## CuAs2O4 in P42/mbc
LDA results
theoretical least direct gap: 0.70 eV

## Ga₃Nd₃Ge₂O₁₀S₃ in P6̄2c, no. 190
HSEsol results
volume: 15 Å³ per atom

## ZnBaOS in Cmcm, no. 63
HSEsol results
theoretical least direct gap: 3.70 eV

## zircon-type ScPO₄ in I4₁/amd, no. 141
r2SCAN0 results
formation energy: -3.3 eV per atom